The Cu-Cl pair (Cu on Ru's site and Cl off-centre on a vacant Ru site) in Ru [P63/mmc, #194] (96-site supercell, pair separation 2.73 Å, lattice-site separation 2.65 Å, 2 common host neighbors, Cl coordinated by 4 Ru) was studied in RPBE on rescaled r2SCAN geometries (remark: the same calculation in r2SCAN missed its lab check on indium's pairs in Cu and Ag; may include binding to the vacancy beside Cl), where its binding energy (positive if they attract) equals 0.360 eV.